formula, space group, method, result
tetragonal CaIrNSi, P4/nmm, r2SCAN, interband imaginary permittivity ε″ at 0.5 eV 5.3; interband imaginary permittivity ε″ at 0.75 eV 11; interband imaginary permittivity ε″ at 1 eV 24; interband imaginary permittivity ε″ at 1.25 eV 10; interband imaginary permittivity ε″ at 1.5 eV 8.5; interband imaginary permittivity ε″ at 2 eV 8.9
monoclinic LaRb2Se4U, P2/m, r²SCAN+rVV10, average QTAIM charge of Rb 0.79 e; average QTAIM charge of La 1.84 e; average QTAIM charge of U 1.86 e; average QTAIM charge of Se -1.32 e
La8Rh2C, C2/m, r2SCAN, heat of formation -0.35 eV per atom
PaC, Fm-3m, r2SCAN, R(450 nm) 36 %; R(550 nm) 36 %; R(633 nm) 36 %; R(650 nm) 37 %